DFT results

LAK on r2SCAN geometries gives an H atom (neighbours In at 1.76 Å (which has 5 O); nearest O at 2.50 and 2.73 Å) at interstitial H (charge -1; as H on metal; nearest metals In at 1.8 Å, In at 2.8 Å, Zn at 3.1 Å, Ga at 3.1 Å and Zn at 3.3 Å) in amorphous InGaZnO4 (cooled at 270 K/ps) (remark: such values missed their lab check, which had only other elements; a learned potential made the glass; usually not the lowest form at this charge) a quadrupolar coupling C_Q(²H) of 0.058 MHz and an EFG tensor asymmetry of 0.05.